Calculated properties

Crystal; Symmetry; Case; Theory; Remark; Result
wurtzite zinc(II) oxide; -; Mg interstitial, q = +2, defect density 1×10²⁰ cm⁻³, without phonon-carrier scattering; HSE06 (partly with r2SCAN force constants) + T-matrix and Boltzmann transport; "the same calculation in r2SCAN missed its lab check on dopants that give free carriers; the defect's scattering is probably a little low; rough, as an atom is too loosely held to be harmonic"; "mean inverse phonon lifetime at 1.5 THz from defect-induced force-constant changes alone 5.3 ns⁻¹; mean inverse phonon lifetime at 2 THz from defect-induced force-constant changes alone 11 ns⁻¹; mean inverse phonon lifetime at 3 THz from defect-induced force-constant changes alone 97 ns⁻¹; mean inverse phonon lifetime at 4 THz from defect-induced force-constant changes alone 110 ns⁻¹"
α-cristobalite SiO2(101) slab bearing 4.9 single silanols (≡Si-OH) per square nanometer of surface; -; "band of the Si-O stretch of OH bonded to Si (mixed with the motion of the slab's own bonds; the lower in wavenumber of 2 such; one mode per cell) at the reacting site before the step O-HfI3* + H2O → O-HfI2(OH)* + HI (earlier: HfI4 binds at O-H and loses I as HI), A_cell = 1.6 nm²"; rev-vdW-DF2; -; mean internuclear distance r of the bonds taking part in the stretch 1.648 Å
Ta interstitial in a-Ta40W35Si25; -; relaxed from the largest voids, site-averaged; r²SCAN; a learned potential made the glass; "q_Bader(Ta) at the lowest-barrier saddle point 0.37 e; V_B(Ta) at the TS of the lowest-E_a hop 15.8 Å³; magnetic moment of Ta at the saddle point of the jump with the lowest migration barrier 0 μB; nearest-neighbour distance of Ta at the saddle point of the lowest-barrier hop 2.46 Å"
tetragonal STO; I4/mcm; Cd-for-Ti substitution, total magnetization (μB): 1 for q = -1, 0 for q = -2; HISS + one-dimensional multiphonon theory with HSE06 coupling; "one charge is never the lowest (negative U); depends on the cell's size; may include a distortion of the host itself; such values missed their lab check badly, and real capture can be far faster"; electron trapping cross-section at 300 K, direct multiphonon mechanism, trap charge -1 before capture 7.1e-21 cm²